Computed values

Q: What does GGA-PBEsol give for Br on O's site in ZnInGaO4 (R3m) (ordered model, (1 Ga + 3 Zn)-coordinated O site, charge +1) (remark: its small supercell probably lowers the symmetry)?
A: The d_Br–Zn (3 nearest Zn) is 2.41 Å, the Br–Zn bond-stretching stiffness for each of the 3 Zn atoms closest to Br is 4.5 eV/Å², the distance between Br and its nearest Ga neighbour is 2.53 Å and the Br–Ga stretching force constant for the nearest Ga atom is 3.0 eV/Å².